Formula; Space group; Theory; Result
tetragonal AlCuTe2; I-42d, no. 122; an optimally tuned hybrid (PBE-based, with a spin-orbit correction); calculated smallest vertical gap minus fundamental gap at the optimally tuned hybrid level 0.00 eV
rhombohedral Zr7Ba2O16; R-3, no. 148; an optimally tuned hybrid (PBE-based, with a spin-orbit correction); calculated smallest vertical gap minus fundamental gap at the optimally tuned hybrid level 0.22 eV
tetragonal BeAg2SiTe4; I-4, no. 82; an optimally tuned hybrid (PBE-based, with a spin-orbit correction); calculated smallest vertical gap minus fundamental gap at the optimally tuned hybrid level 0.23 eV
Li2SiO3; Cmc21; an optimally tuned hybrid (PBE-based); "calculated smallest vertical gap minus fundamental gap at the optimally tuned hybrid level 0.34 eV; optimally tuned short-range exact-exchange fraction 38.2 %; spatial spread of the Wannier orbital on which the hybrid functional is tuned 1.08 Å²"
Hf3WN6; Cmc21; an optimally tuned hybrid (PBE-based, with a spin-orbit correction); calculated smallest vertical gap minus fundamental gap at the optimally tuned hybrid level 0.33 eV
Cu2CdSiSe4; I-42m; an optimally tuned hybrid (PBE-based, with a spin-orbit correction); calculated smallest vertical gap minus fundamental gap at the optimally tuned hybrid level 0.00 eV
orthorhombic Hg2AgBS4; Pmn2_1, no. 31; an optimally tuned hybrid (PBE-based, with a spin-orbit correction); calculated smallest vertical gap minus fundamental gap at the optimally tuned hybrid level 0.00 eV
orthorhombic HgCuTeI; Pna2_1, no. 33; an optimally tuned hybrid (PBE-based, with a spin-orbit correction); calculated smallest vertical gap minus fundamental gap at the optimally tuned hybrid level 0.00 eV
orthorhombic BiLa3O7; Cmcm, no. 63; an optimally tuned hybrid (PBE-based, with a spin-orbit correction); calculated smallest vertical gap minus fundamental gap at the optimally tuned hybrid level 0.25 eV
MgGeAs2; I-42d; an optimally tuned hybrid (PBE-based, with a spin-orbit correction); calculated smallest vertical gap minus fundamental gap at the optimally tuned hybrid level 0.00 eV
orthorhombic AuLaO3; Pbcm, no. 57; an optimally tuned hybrid (PBE-based, with a spin-orbit correction); calculated smallest vertical gap minus fundamental gap at the optimally tuned hybrid level 0.00 eV
orthorhombic PdPS; Pbcn, no. 60; an optimally tuned hybrid (PBE-based, with a spin-orbit correction); calculated smallest vertical gap minus fundamental gap at the optimally tuned hybrid level 0.15 eV